r²SCAN+rVV10 with HSE06 band edges predicts that I4/mmm Ba2ZrO4(001) on C2/m SrBi2O4(100) has a valence band step from the substrate to the film of 0.335 eV and a conduction band step from the substrate to the film of 1.41 eV. r²SCAN+rVV10 with HSE06 band edges gives Fddd Ag2SO4(111) on P42/mnm SnO2(100), fit 2 a valence band step from the substrate to the film of 1.22 eV and a conduction band step from the substrate to the film of 1.53 eV. r²SCAN+rVV10 with HSE06 band edges gives cubic cadmium sulfide (110) on a tetragonal magnesium fluoride (101) substrate, lattice match 2 a valence band step from the substrate to the film of 4.08 eV and a conduction band step from the substrate to the film of -3.44 eV. r²SCAN+rVV10 with HSE06 band edges predicts that tetragonal lead titanate (100) on a cubic zinc selenide (110) substrate has a valence band step from the substrate to the film of -0.628 eV and a conduction band step from the substrate to the film of -0.112 eV. r²SCAN+rVV10 with HSE06 band edges gives Pn-3m Cu2O(110) on Pnma Sr3SiO(001), fit 2 a valence band step from the substrate to the film of -1.80 eV and a conduction band step from the substrate to the film of -0.528 eV. r²SCAN+rVV10 with HSE06 band edges predicts that trigonal barium antimonate (101̄1) on a cubic Cu₃VS₄(110) substrate has a valence band step from the substrate to the film of -3.98 eV and a conduction band step from the substrate to the film of -1.12 eV. r²SCAN+rVV10 with HSE06 band edges gives monoclinic HgCdO₂(100) on an orthorhombic ScAlN₂(010) [wurtzite (10-10)] substrate a valence band step from the substrate to the film of -1.08 eV and a conduction band step from the substrate to the film of -3.44 eV. r²SCAN+rVV10 with HSE06 band edges gives cubic indium phosphide (111)B on a rhombohedral antimony telluride (0001) substrate a valence band step from the substrate to the film of -0.126 eV and a conduction band step from the substrate to the film of 1.04 eV.